Computed values

| Compound | Space group | System | Theory | Result |
|---|---|---|---|---|
| TiGaSi | Cmcm | +2.4% biaxial strain in the (001) plane | HSE06 | density of states within about 0.2 eV of the Fermi energy 0.374 states/eV per atom; strain energy 13.03 meV per atom; mean in-plane stress (negative in compression) 5.610 GPa |
| Ca4S3Se | P4/mmm | at 0.5 GPa | r2SCAN | a 4.062 Å; c lattice constant 11.48 Å; density 2.941 g/cm^3; average distance from each atom to its closest neighbor 2.838 Å; shortest bond length from Se to its first coordination sphere 2.872 Å; maximum first-shell bond length around selenium 2.929 Å |